At the detailed balance with unit sticking on r2SCAN+rVV10//rev-vdW-DF2 level, the CH3CH2CH3 adsorbate on a Ni/Si-terminated NiSi(010) slab (bulk axes b < a < c) (remark: the same calculation in rev-vdW-DF2 missed its lab check on binding energies) shows a log10(kd/s⁻¹) for desorption at 200 °C of 11.7, a log10(kd/s⁻¹) for desorption at 300 °C of 12.2 and a log10(kd/s⁻¹) for desorption at 400 °C of 12.5.

At the LAK on r2SCAN geometries level, an O atom (bonded to 2 Ga and 1 Zn; 2.55 Å from the defect) at an O vacancy (charge +2; the missing O was bonded to 1 Ga and 2 Zn; nearest metals Zn at 2.3 Å, Ga at 2.3 Å, Ga at 3.0 Å, Zn at 3.2 Å and Ga at 3.8 Å) in low-density amorphous structure of InGaZnO4 at 5.53 grams per cubic centimetre (remark: such values missed their lab check; a learned potential made the glass; includes a lasting rearrangement of the glass; the sign means little, as η is near 1) shows a NQCC C_Q for ¹⁷O of -4.10 MHz.

At the ωB97M-V//ωB97X-D3(BJ) level, the gas-phase dissociation NbMe3 → NbMe2 + CH3 (remark: not checked against measurements) shows a bond dissociation energy at 0 K of 2.80 eV.

At the HSE06 on r2SCAN geometries level, a Zn atom (bonded to 4 O; 3.66 Å from the defect) at an O vacancy (charge +2; the missing O was bonded to 1 In, 1 Ga and 2 Zn; nearest metals Zn at 1.9 Å, Ga at 2.0 Å, In at 2.0 Å, Zn at 2.7 Å and Zn at 3.7 Å) in amorphous oxide with a metal composition of In:Ga:Zn = 2:1:1 (remark: such values missed their lab check; a learned potential made the glass; includes a lasting rearrangement of the glass) shows an electric quadrupole interaction constant C_Q(⁶⁷Zn) of 32.2 MHz.

At the r2SCAN on HSE06 geometries level, the C_O-N_O associate in monoclinic HfO2 (charge 0, spin 1/2, on the O site with 4 Hf at a mean 2.20 Å and the O site with 3 Hf at a mean 2.08 Å, about C1 symmetry, nucleus: Hf with 5 O at 2.02 to 2.40 Å, 1 N at 2.09 Å and 1 C at 2.17 Å, 2.17 Å from the atom with the most spin) (remark: this charge is never the stable one) shows a net unpaired spin inside the atomic Voronoi polyhedron of 0.005 electrons.

At the PBEsol ΔSCF on r2SCAN+rVV10 geometries level, a C atom (in a molecule with no bond to the surface; bonded to 2 H and 2 C; one of 2 alike) of intact adsorbed BuPO3H2 on amorphous SiO2 with 4.1 OH groups/nm² (surface coverage 0.69 nm⁻²) (remark: its lab check passed, but had no case like this; one small patch, and a learned potential made the glass; the surface is metastable, as it has a lower form) shows a C 1s core-electron binding energy (CEBE) from the adsorbate-free substrate's vacuum level on a scale anchored to one measured line of 289.99 eV.

At the ωB97M-V//ωB97X-D3(BJ) level, the gas-phase ion-pair formation e⁻ + TiCp(NH2)3 → Ti(NH2)3⁺ + Cp⁻ + e⁻ (remark: not checked against measurements) shows a thermodynamic threshold (T = 0 K) of 7.86 eV.

According to rev-vdW-DF2, adsorbed layer of F atoms on W(110) (A = 1.14 nm²) (remark: may be far too high, as forms that rebuild the surface were set aside) has a ΔEf per adsorbate at 22.8 nm^-2 vs. F2(g), mean of -2.99 eV.

At the transition-state theory on ωB97M-V//r2SCAN+rVV10 level, Ge2H6 adsorbed on a-Si2N2O surface with 1.7 NH2 nm⁻², 3.4 OH nm⁻² and 3.4 NH nm⁻² (supercell area of 1.18 nm²) (remark: not checked against measurements; one patch of a glass that a learned potential made; the slab has a lower form) shows an Ea(molecular desorption, 250 °C) in the Arrhenius rate law of 0.44 eV, a log10 of the rate constant for non-dissociative desorption in s⁻¹ at 150 °C of 10.6, a log10 of the rate constant for non-dissociative desorption in s⁻¹ at 250 °C of 11.7, a log10 of the rate constant for non-dissociative desorption in s⁻¹ at 350 °C of 12.3 and a log10 of the rate constant for non-dissociative desorption in s⁻¹ at 450 °C of 12.8.

According to RPBE//rev-vdW-DF2, an adlayer of atomic Si on Si-terminated hexagonal MoSi2(10-11) (A = 1.07 nm²) (remark: not checked against measurements; lies above a mixture of thinner and denser layers in rev-vdW-DF2) has an adsorbate formation energy averaged over the layer, 13.1 nm⁻², with chemical potentials set by SiH4(g) and H2(g) of 0.10 eV.

According to r2SCAN ΔSCF on r2SCAN+rVV10 geometries, a C atom (in C3H9Si; bonded to 3 H and Si, and to Si of the surface) of the adsorbed product of the step SiMe3(NMe2) → SiMe3* + NMe2* on bare β-Si3N4(0001) (coverage 0.67 per nm²) (remark: its lab check passed, but had no case like this; the surface is metastable, as it has a lower form; the product may have lower forms) has a C 1s core-electron binding energy (CEBE) from the adsorbate-free substrate's vacuum level on a scale anchored to one measured line of 290.42 eV.

At the scalar-relativistic r2SCAN level, a two-atom system of uncharged B and Pt in free space (lowest electronic state found, relative to the separated-atom limit) (remark: not checked against measurements) shows a V(r = 0.2 Å) of 6190.5 eV, a V(r = 0.25 Å) of 3799.2 eV, a V(r = 0.3 Å) of 2491.7 eV, a V(r = 0.35 Å) of 1689.7 eV, a V(r = 0.4 Å) of 1174.7 eV and a V(r = 0.45 Å) of 838.1 eV.

According to r2SCAN-D4//ωB97X-D3(BJ), Ga(CH3)3 + Si2H6 → Ga(SiH3)(CH3)2 + SiH3CH3 (silylation, gas phase) (remark: not checked against measurements) has a H(products) − H(reactants) at 298 K of -21.6 kJ mol⁻¹.

At the r2SCAN + transition-state theory level, an intact H2 molecule in the interstitial space of amorphous In–Ga–Zn oxide (In/Ga/Zn = 5/1/3) (mean of void-adjacent sites) (remark: a learned potential made the glass; not checked against measurements) shows a log10 rate of the lowest-barrier H2 diffusion hop, in s⁻¹, charge state 0, T = 100 °C of -4.4, a log10 rate of the lowest-barrier H2 diffusion hop, in s⁻¹, charge state 0, T = 250 °C of 0.4 and a log10 rate of the lowest-barrier H2 diffusion hop, in s⁻¹, charge state 0, T = 400 °C of 3.1.

According to PBEsol, the band of the bend of OH bonded to two Al (the 3rd highest in wavenumber of 3 such; one mode per cell) at the reacting site before the step O-H* + Hf(MeCp)2Me(OMe) → O-Hf(MeCp)2(OMe)* + CH4 on hydroxylated α-Al2O3(0001), with 15.3 bridging OH per nm² (1.4 nm² cell) (remark: such values missed their lab check in r2SCAN+rVV10; less sure, as it couples to atoms that were held) has a harmonic vibrational frequency of 728 1/cm.

At the binary-encounter-Bethe (BEB) theory on Hartree-Fock orbitals with an ωB97M-V threshold level, gaseous SiF2ClBr (name: bromochlorodifluorosilane) (remark: not checked against measurements) shows a total electron-impact ionization cross section at 100 eV of 9.97 Å², a total electron-impact ionization cross section at 200 eV of 8.20 Å², a total electron-impact ionization cross section at 500 eV of 4.96 Å² and a total electron-impact ionization cross section at 1000 eV of 3.05 Å².

According to r2SCAN+rVV10, Ti-doped monoclinic Hf0.5Zr0.5O2 (P21/c) with 6.25% of cation sites substituted (epitaxially strained to the (111) plane of the polar phase at +2% biaxial strain, in its own lowest-energy orientation, single Hf15Zr15Ti2O64 SQS) has an effective coordination number (ECN) of Ti of 6.1, a mean interatomic distance from Ti to its bonded neighbors of 2.025 Å, an effective coordination number (ECN) of Hf of 6.7, a mean interatomic distance from Hf to its bonded neighbors of 2.125 Å, an effective coordination number (ECN) of Zr of 6.7 and a mean interatomic distance from Zr to its bonded neighbors of 2.136 Å.

At the PBEsol level, a supported Au_5 cluster on a single layer of MoS2 (not reacted with the substrate) (remark: the same calculation in r2SCAN+rVV10 missed its lab check; the flat form isn't level) shows an energy of the heaped or upright form less the flat-lying form of -0.33 eV.

According to rev-vdW-DF2, CH3CHC(O)CHCCHC on the (0001) surface of ruthenium has a q_Bader(ads) of -1.36 e, an adsorbate-induced work function change, one adsorbate per 1.02 nm² of -0.58 eV and a top harmonic vibrational frequency of the adsorbed species of 3050 1/cm.

According to r2SCAN+rVV10//rev-vdW-DF2, the dissociation of adsorbed CH3CH2OH into adsorbed CH3CHOH and H on Cu(111) (remark: the same calculation in rev-vdW-DF2 missed its lab check) has an Ea from the adsorbed reactant of 1.37 eV and a transition-state energy referenced to the vapor-phase reactant of 0.70 eV.

At the transition-state theory on r2SCAN on r2SCAN+rVV10 geometries level, one Ne atom in hydrogenated amorphous silicon nitride (SiN:H) with 20% H (modelled as Si44N62H26) (remark: not checked against measurements; the glass is a bond-switching model; uncertain by an order of magnitude or more; a real film may be far more permeable; in some cells the barrier is only a lower bound for its path, or the top is approximate, as no saddle converged) shows a decadic logarithm of the gas permeability coefficient in mol/(m s Pa), low-concentration limit, 25 °C, median of 5 model cells of -35.9, a decadic logarithm of the gas permeability coefficient in mol/(m s Pa), low-concentration limit, 200 °C, median of 5 model cells of -27.8 and a decadic logarithm of the gas permeability coefficient in mol/(m s Pa), low-concentration limit, 400 °C, median of 5 model cells of -23.7.

According to optB88-vdW//rev-vdW-DF2, CF2O adsorbed on Ir(211) (remark: the same calculation in rev-vdW-DF2 missed its lab check) has an E_ads (negative if bound) of -1.11 eV and a reaction energy of formation from gaseous H2O, CH4, HF and H2 of 1.57 eV.

According to ωB97X-D3(BJ), gaseous Sn(OAc)⁺ (singlet, cation of: (acetato)tin) has a distance from central Sn to ligand O of 2.123 Å and a θ_O-Sn-O of 62 °.

According to r2SCAN+rVV10, the band of the rock of CH3 bonded to C (mixed with the C-C stretch of CH3 bonded to C; the 3rd highest in wavenumber of 3 such; 3 modes per cell) at the reacting site after the step AsH2C(CH3)3(g) → AsHC(CH3)3* + H* (at two bonded surface atoms (bare Al and bare As)) on clean AlAs(110) (simulation cell of 1.4 nm²) (remark: the product may have lower forms) has an intensity-weighted band centre (harmonic) of 952 1/cm and a harmonic frequency ω of the deuterated analog (D for H) of 738 1/cm.